[CCSD(T)//ωB97X-D3(BJ)] gaseous In(SH)3, name: tris(sulfanyl)indium (remark: not checked against measurements): vertical ionization energy = 9.83 eV, adiabatic ionization energy = 9.29 eV, vertical electron affinity = 0.37 eV, adiabatic electron affinity = 1.51 eV, anion vertical detachment energy = 2.55 eV
[B2GP-PLYP-D3(BJ)//ωB97X-D3(BJ)] gaseous Si(NH2), name: amidosilicon (remark: not checked against measurements): vertical ionization energy = 6.86 eV, adiabatic ionization energy = 6.79 eV
[PBE0-D3(BJ)//ωB97X-D3(BJ)] gaseous AlH(OMe)2, name: hydridodimethoxoaluminium (remark: not checked against measurements): vertical ionization energy = 9.88 eV, adiabatic ionization energy = 9.56 eV
[r2SCAN-D4//ωB97X-D3(BJ)] gaseous TaHCl2, name: dichlorohydridotantalum (remark: not checked against measurements): vertical ionization energy = 8.04 eV, adiabatic ionization energy = 7.76 eV, vertical electron affinity = 0.94 eV
[B2GP-PLYP-D3(BJ)//ωB97X-D3(BJ)] gaseous ZnEt(NEtMe), name: ethyl(ethylmethylamido)zinc (remark: not checked against measurements): vertical ionization energy = 7.41 eV, adiabatic ionization energy = 7.19 eV
[CCSD(T)//ωB97X-D3(BJ)] gaseous Ir(NH2), name: amidoiridium (remark: not checked against measurements; not a one-electron transition, so may not be a spectrum's first strong band): vertical ionization energy = 8.12 eV
[r2SCAN-D4//ωB97X-D3(BJ)] gaseous SnCl4(NCMe), name: (acetonitrile)tetrachlorotin (remark: not checked against measurements): vertical ionization energy = 10.12 eV, adiabatic ionization energy = 9.51 eV, vertical electron affinity = 0.84 eV, adiabatic electron affinity (the anion is in loosely held pieces) = 2.74 eV, anion vertical detachment energy (the anion is in loosely held pieces) = 4.12 eV
[r2SCAN-D4//ωB97X-D3(BJ)] gaseous GeH(OH)3, name: trihydroxygermane (remark: not checked against measurements): vertical ionization energy = 10.81 eV, adiabatic ionization energy = 10.32 eV
[ωB97M-V//ωB97X-D3(BJ)] gaseous MoF5(NHtBu), name: (tert-butylamido)pentafluoromolybdenum (remark: not checked against measurements): vertical ionization energy = 10.51 eV, vertical electron affinity = 2.99 eV, adiabatic electron affinity = 3.66 eV, anion vertical detachment energy = 4.07 eV
[CCSD(T)//ωB97X-D3(BJ)] gaseous B(SH)2, name: bis(sulfanyl)boron (remark: not checked against measurements): vertical ionization energy = 8.03 eV, adiabatic ionization energy = 6.95 eV, vertical electron affinity = 0.55 eV, adiabatic electron affinity = 1.18 eV, anion vertical detachment energy = 1.61 eV
[ωB97M-V//ωB97X-D3(BJ)] gaseous Mo(tBu)F5, name: (tert-butyl)pentafluoromolybdenum (remark: not checked against measurements): vertical ionization energy = 10.28 eV, adiabatic ionization energy (the cation is in loosely held pieces) = 7.12 eV, vertical electron affinity = 2.95 eV, adiabatic electron affinity = 3.52 eV, anion vertical detachment energy = 3.96 eV
[CCSD(T)//ωB97X-D3(BJ)] gaseous RhBr(CO)3, name: bromotricarbonylrhodium (remark: not checked against measurements): vertical ionization energy = 9.23 eV, adiabatic ionization energy = 9.02 eV, vertical electron affinity = 1.02 eV, adiabatic electron affinity = 1.58 eV, anion vertical detachment energy = 2.48 eV
[r2SCAN-D4//ωB97X-D3(BJ)] gaseous HfH(vinyl)3, name: hydridotrivinylhafnium (remark: not checked against measurements): vertical ionization energy = 9.02 eV, adiabatic ionization energy (the cation is rearranged) = 6.38 eV, adiabatic electron affinity (the anion is rearranged) = 0.51 eV, anion vertical detachment energy (the anion is rearranged) = 0.78 eV
[PBE0-D3(BJ)//ωB97X-D3(BJ)] gaseous InMe2(SiH3), name: dimethyl(silyl)indium (remark: not checked against measurements): vertical ionization energy = 8.65 eV, adiabatic ionization energy = 7.78 eV, vertical electron affinity = 0.19 eV, adiabatic electron affinity = 0.66 eV, anion vertical detachment energy = 1.34 eV
[B2GP-PLYP-D3(BJ)//ωB97X-D3(BJ)] gaseous GeH2FCl, name: chlorofluorogermane: vertical ionization energy = 11.86 eV
[r2SCAN-D4//ωB97X-D3(BJ)] gaseous AlCl2(NH2), name: amidodichloroaluminium (remark: this method's mean absolute error is over its lab check's limit): vertical ionization energy = 10.15 eV
[B2GP-PLYP-D3(BJ)//ωB97X-D3(BJ)] gaseous Hf(NMe2)(OH)2, name: (dimethylamido)dihydroxohafnium (remark: not checked against measurements): vertical ionization energy = 6.10 eV, adiabatic ionization energy = 5.93 eV, vertical electron affinity = 0.28 eV, adiabatic electron affinity = 0.37 eV, anion vertical detachment energy = 0.82 eV
[CCSD(T)//ωB97X-D3(BJ)] gaseous GaMe(OSiH3), name: methyl(siloxo)gallium (remark: not checked against measurements): vertical ionization energy = 7.84 eV, adiabatic ionization energy = 6.65 eV, vertical electron affinity = 1.33 eV, adiabatic electron affinity = 1.76 eV, anion vertical detachment energy = 2.14 eV
[PBE0-D3(BJ)//ωB97X-D3(BJ)] gaseous Al(OMe)2, name: dimethoxoaluminium (remark: not checked against measurements): vertical ionization energy = 8.16 eV, adiabatic ionization energy = 6.95 eV, vertical electron affinity = 0.99 eV, adiabatic electron affinity = 1.41 eV, anion vertical detachment energy = 1.77 eV
[CCSD(T)//ωB97X-D3(BJ)] gaseous Sr(O2CH)2, name: bis(formato)strontium (remark: not checked against measurements): vertical ionization energy = 10.65 eV, adiabatic ionization energy (the cation is rearranged) = 9.69 eV, adiabatic electron affinity = 0.46 eV, anion vertical detachment energy = 0.75 eV
[r2SCAN-D4//ωB97X-D3(BJ)] gaseous InMe2(NC4H8), name: dimethyl(pyrrolidino)indium (remark: not checked against measurements): vertical ionization energy = 7.21 eV, adiabatic ionization energy = 6.50 eV, adiabatic electron affinity = 0.48 eV, anion vertical detachment energy = 1.12 eV
[ωB97M-V//ωB97X-D3(BJ)] gaseous TaO(OH)2, name: dihydroxooxotantalum (remark: not checked against measurements): vertical ionization energy = 8.29 eV, adiabatic ionization energy = 7.79 eV, vertical electron affinity = 1.03 eV, adiabatic electron affinity = 1.15 eV, anion vertical detachment energy = 1.29 eV
[ωB97M-V//ωB97X-D3(BJ)] gaseous Ge(OEt)2, name: diethoxogermanium (remark: not checked against measurements): vertical ionization energy = 9.55 eV, adiabatic ionization energy (the cation is rearranged) = 8.55 eV, adiabatic electron affinity = 0.23 eV, anion vertical detachment energy = 0.76 eV
[r2SCAN-D4//ωB97X-D3(BJ)] gaseous SeCl, name: selenium monochloride (remark: not checked against measurements): vertical ionization energy = 9.31 eV, adiabatic ionization energy = 9.24 eV, vertical electron affinity = 2.20 eV, anion vertical detachment energy = 2.42 eV